Q: What does r2SCAN+rVV10 give for the Ni adatom on single-layer 1T-PtS2?
A: The nearest S neighbor distance at the minimum-energy binding site is 2.17 Å, the height above the topmost atom of the clean surface at the most stable adsorption site is 0.99 Å, the Bader charge at the preferred adsorption site is 0.47 e and the abs(μ_spin) on the adatom (Hirshfeld, lowest site) is 0.00 μ_B.

Task: estimate the r2SCAN+rVV10 result for a single Os adatom on monolayer 1T-HfS2.
Answer: nearest S neighbor distance at the minimum-energy binding site 2.30 Å, height above the topmost atom of the clean surface at the most stable adsorption site 0.58 Å, Bader charge at the preferred adsorption site 0.11 e and abs(μ_spin) on the adatom (Hirshfeld, lowest site) 1.38 μ_B

Task: estimate the r2SCAN+rVV10 result for Mn/ML-MoS2 (single adatom) at 1.5% biaxial tension (remark: may depend on the cell and k-mesh; functionals disagree on its spin).
Answer: nearest S neighbor distance in the transition-state geometry of the most favorable hop 2.48 Å, h_TS of the easiest hop (zero at the clean surface's outermost atom) 1.82 Å, Bader charge in the transition state (TS) of the easiest hop 0.80 e and unsigned Hirshfeld spin moment of the adatom in the transition state for the easiest hop 5.49 μ_B